First-principles data

Task: estimate the r2SCAN result for Hf₅Sb₉ (space group P4/n, no. 85).
Answer: shear elastic modulus 50.4 GPa, Young's modulus 128 GPa, Poisson's ratio (μ) 0.27, calculated density 9.76 g cm⁻³, hydrostatic bulk modulus 91.7 GPa and universal elastic anisotropy index 0.32

Task: estimate the r2SCAN result for ZrAu2Al2 (space group P4/nmm).
Answer: plasma energy 4.42 eV, vF,rms 6.11 ×10⁵ m/s, resistivity–mean free path product (ρλ) 16.6 ×10⁻¹⁶ Ω m², plasma frequency along the direction where it is lowest 3.82 eV, Drude plasma energy (maximum over directions) 4.70 eV and resistivity scaling figure of merit ρλ for the best axis 15.2 ×10⁻¹⁶ Ω m²